DFT results

Li2CdI4 [P-42m], +2.4% biaxial strain in the (001) plane by PBEsol (remark: without LO-TO splitting) => top zone-centre optical mode 305 1/cm
YCoF6 [R-3] by PBEsol => formation enthalpy -2.9 eV atom⁻¹
Al3 Nb2 Ni1 [R$\bar{3}$m, No. 166] by HSE06 => frequency of the lowest Γ-point optical mode (negative values denote imaginary frequencies) 134.0 1/cm
B4 La1 Zr1 [P6/mmm, No. 191] by LDA => second-order elastic constant C$_{33}$ 408.3 GPa, second-order elastic constant C$_{44}$ 180.8 GPa, Hill-averaged Poisson ratio 0.146, longitudinal sound velocity v$_l$ (polycrystalline) 8.010 km s⁻¹, aggregate shear-wave velocity V$_S$ 5.157 km s⁻¹, Debye temperature from elastic constants 749.2 K
Co1 Mn1 [Pmma, No. 51], at 4 GPa by PET-OMAD-S (machine-learned potential) => frequency of the lowest Γ-point optical mode (negative values denote imaginary frequencies) 169.7 1/cm
K2 O8 Pb1 Se2 [R$\bar{3}$m, No. 166], -1.6% biaxial strain in the (11-20) plane by r2SCAN => theoretical minimum direct band gap 4.778 eV
TiCu2Al [Fm-3m] by optB88-vdW => density of states within about 0.2 eV of the Fermi energy 0.437 states/eV per atom, avg. Fermi velocity v$_F$ 4.877 10⁵ m/s
C2 N2 O2 Sn1 [P$\bar{1}$, No. 2] by rVV10 => m$_h$* (harmonic average over directions) 1.216 m0, Hill-averaged shear modulus G$_H$ 11.99 GPa, Young's modulus E in the Hill approximation 30.27 GPa, Hill-averaged Poisson ratio 0.263
Nb5 Ta2 [R$\bar{3}$m, No. 166] by r2SCAN => V/N 18 Å3/atom
Ge2 Ir1 Sr1 [R$\bar{3}$m, No. 166] by vdW-DF3-opt1 => frequency of the lowest Γ-point optical mode (negative values denote imaginary frequencies) 64.65 1/cm
ZnSiN2 [R-3m] by PET-MAD-S 1.6 (machine-learned potential) => bulk elastic modulus 249 GPa
Al4 Mo1 [I4/m, No. 87] by PBEsol => frequency of the lowest Γ-point optical mode (negative values denote imaginary frequencies) 200.4 1/cm